Simulation summary

According to r2SCAN+rVV10, Al2MgSb4I8 (P-3m1) has a formation energy per atom of -0.59 eV per atom. At the DFT-HSE06 level, Cd2TeSe (Cmmm) (remark: another defect is cheaper) shows a lowest antisite pair formation energy of 4.37 eV. According to DFT-HSE06, Sr4BaO5 (R-3m) has a calculated Eg^dir of 4.39 eV. At the DFT-r2SCAN level, Ta5C4N (P6_3/mmc) shows a formation energy per atom of -0.77 eV per atom. According to DFT-r2SCAN, Ag2Te3O8 (P-1) has a formation energy per atom of -0.78 eV per atom. According to DFT-r2SCAN, NiLaSb2 (P4/nmm) has a density of 7.42 g/cc, a formation energy with respect to competing phases of 45 meV/atom, an atomization energy per atom of 4.25 eV per atom and a total DOS at the Fermi energy of 0.64 per eV per atom. According to r2SCAN+rVV10, the (010) face of GaKOS (Cmcm) has an E_surf of 0.31 J m-2. According to DFT-r2SCAN, the (11-2) face of Pd4Sb (P-1) has an E_surf of 1.19 J m-2. According to DFT-HSE06, V15In16BiO64 (P1) has a calculated SOC-corrected band gap of 3.42 eV. At the DFT-r2SCAN level, vanadium monosulfide (P2/m) (remark: the magnetic order is undecided) shows a magnetic moment per atom of 0.00 μB/atom. At the DFT-HSE06 level, MoPb12RbS14 (R-3) shows a calculated E_gap of 1.13 eV. At the r2SCAN+rVV10 level, the (101) face of beta-tetraphosphorus trisulfide diiodide shows an IP of 6.12 eV. At the a hydrogen-like model (on r2SCAN's band mass) level, interstitial hydrogen (H_i) in Cu2SiTe3 (Cc) (remark: a hydrogen-like estimate) shows a defect acceptor ionization energy EA − EV calculated with HSE06 of 0.03 eV and a depth of the deepest CTL from the closest band edge (HSE06 hybrid functional) of 0.03 eV. According to r2SCAN+rVV10, NbNaTe2 (P2_1/m) has an atomic volume of 25.1 A^3/atom. At the r2SCAN+rVV10 level, RbSbTe2 (I-4m2) shows an atomic volume of 37.9 A^3/atom. According to derived from HSE06, and from the study of self-trapping (r2SCAN+rVV10, with the carrier's self-interaction removed), Mg22Li2N7F25 (P4/mmm) has a calculated band-gap energy reduced by the depth of the small hole polaron level of 1.68 eV. At the DFT-r2SCAN level, Li6OTe2 (Fm-3m) shows an atomic volume of 17.6 A^3/atom. At the DFT-HSE06 level, NdPrF6 (Pmc2_1) (remark: 4f levels left out) shows a calculated Eg^dir of 9.99 eV. According to AMSET (on r2SCAN's bands), Sr4Li4Sb3As (Pm) (light: sun, lifetime: 1, gap: HSE06, bands: semilocal) has an electron mobility (μe) of the cell's absorber of 43.9 cm2/V·s and a hole mobility μp in the solar cell of 58.9 cm2/V·s. According to DFT-r2SCAN, ScSbO3 (R3m) has an atomic volume of 14.8 A^3/atom. At the DFT-r2SCAN level, Hf2Po (C2/m) shows a calculated E_gap of 0.00 eV. At the r2SCAN+U level, the (112) face of Ti4MnSr3O12 (P4_2/nmc) shows an E_surf of 1.56 J m-2. At the DFT-r2SCAN level, AgB3O5 (P2_12_12_1) shows a self-trapped hole (STH) binding energy of 1.10 eV and a single-particle level of the hole polaron measured from the VBM of 2.55 eV. At the DFT-r2SCAN level, Re2ZnN4 (Pbcm) shows a density of 10.77 g/cc and an atomization energy per atom of 5.29 eV per atom.